Computed values

According to RPBE//r2SCAN+rVV10, the reaction AsH* → As* + H* (decomposition of an adsorbed fragment; the group's H moves to a surface Si atom that is three or more bonds from its site) bridging neighbouring atoms of two dimers in one row (Si and Si) on otherwise clean Si(001)-2×1 (2.36 nm² cell) (remark: r2SCAN+rVV10 missed its lab check on barriers; the path was followed in a higher electronic state; the reference surface relaxed to a lower form) has an activation energy of 1.19 eV and a ΔE‡_rev of 1.83 eV.
At the r2SCAN+rVV10 level, the reaction O-HfI3* + H2O + H2O → O-HfI2(OH)* + HI + H2O (co-reactant's ligand exchange; following O-H* + HfI4 → O-HfI3* + HI; the grafted Hf is bonded to one O and one OH of the surface) on SiO₂(101) surface (α-cristobalite) bearing 4.9 OH/nm² as single silanols (1.63 nm² supercell) (remark: this method missed its lab check on barriers; the saddle covers only part of the step; the saddle may be that of another motion) shows an activation barrier relative to the adsorbed state of 1.02 eV, an energy of the transition state above the separated reactants of -0.83 eV and an overall activation energy, largest rise from any state to a later one, with desorption included of 1.90 eV.
According to rev-vdW-DF2//r2SCAN+rVV10, the etch step (*Ge)2(*SiH)GeH + H2O(g) → (*Ge)2(*SiH)Ge(OH) + H2(g) (H2O replacing H) on Si0.5Ge0.5(100)-(2×1), with one H on each dimer atom (1.22 nm² cell) (remark: r2SCAN+rVV10 missed its lab check on barriers; one random arrangement of the alloy) has an activation barrier relative to the adsorbed state of 1.45 eV, a ΔE_TS (relative to the separated reactants) of 1.23 eV, an E_a,rev (from the adsorbed products) of 1.33 eV and an overall energy barrier, desorption included (largest energy rise from any state to any later state) of 1.45 eV.